Computed values

Compound	Space group	System	Functional	Result
trigonal Ba3SrTaNbO9	P3m1	-	MACE-MPA-0+D3(BJ) (machine-learned potential)	highest zone-centre vibration of the computed cell 814.3 cm⁻¹; energy of mixing from Ba3SrNb2O9 and Ba3SrTa2O9 in the P-3m1 structure -1.131 meV/atom
rock-salt RbH	Fm-3m	-	PBEsol	highest zone-centre vibration of the computed cell 579.7 cm⁻¹
orthorhombic TaVTi2O8	Immm	-	PET-OMat-S (machine-learned potential)	highest zone-centre vibration of the computed cell 791.2 cm⁻¹; energy of mixing from TaTiO4 and VTiO4 in the Cmmm structure -110.1 meV/atom
tetragonal TaTe4	P4/mcc	-	LDA	highest zone-centre vibration of the computed cell 186.1 cm⁻¹
zinc blende SnC	-	-	PET-OMat-S (machine-learned potential)	highest zone-centre vibration of the computed cell 618.3 cm⁻¹
BiSb3O4Br4	-	sheet	PBEsol	highest zone-centre vibration of the computed cell 527.1 cm⁻¹
Na4Li2CdCl8	I4/mmm	-	PBE	highest zone-centre vibration of the computed cell 252.1 cm⁻¹
Na2Ga3	I4/mmm	-	LDA	highest zone-centre vibration of the computed cell 325.7 cm⁻¹
monoclinic InGaSc2O6	Cm	-	MACE-MPA-0 (machine-learned potential)	highest zone-centre vibration of the computed cell 663.5 cm⁻¹
AlN	-	sheet	LDA	highest zone-centre vibration of the computed cell 893.1 cm⁻¹
hexagonal BaSrH3NO6	P-6	-	MACE-MPA-0 (machine-learned potential)	highest zone-centre vibration of the computed cell 3651 cm⁻¹
rhombohedral LiSbO3	R-3	-	PBE	highest zone-centre vibration of the computed cell 620.1 cm⁻¹
trigonal CdZn5S3O3	P3m1	-	LDA	highest zone-centre vibration of the computed cell 551.8 cm⁻¹; energy of mixing from CdZn5O6 and CdZn5S6 in the P3m1 structure 104.0 meV/atom
SnGeTi2O8	P3	-	SevenNet-0 (machine-learned potential)	highest zone-centre vibration of the computed cell 1004 cm⁻¹
monoclinic Sn4InSb3Se10	Pm	-	PET-OMat-S (machine-learned potential)	highest zone-centre vibration of the computed cell 176.4 cm⁻¹; energy of mixing from Sn2Sb2Se5 and Sn2In2Se5 in the Cm structure 2.395 meV/atom
tetragonal Cs2SnBrClI4	I4mm	-	PBEsol	highest zone-centre vibration of the computed cell 255.9 cm⁻¹; energy of mixing from Cs2SnBr2I4 and Cs2SnCl2I4 in the I4/mmm structure -0.048 meV/atom